Calculated properties

The (20-1) surface of SrSCl [C2/m] was studied in r²SCAN+U, where its E$_{vac}$ − E$_{VBM}$ equals 5.60 eV.